Computed values

| crystal | case | method | remark | segregation energy from the film's middle (negative if favorable) [eV per In] |
|---|---|---|---|---|
| a free-standing (0001) film of 7 cation layers cut from wurtzite (P63mc) GaN | 2×2 cell, with 3 × (OH⁻ added on the positive face and H⁺ added on the negative face), doped with 1 In for Ga per 35 Å² cell, dopants in the outermost cation layer at the polarization's positive face | r2SCAN on r2SCAN+rVV10 geometries | the same calculation in r2SCAN+rVV10 missed its lab check | -1.355 |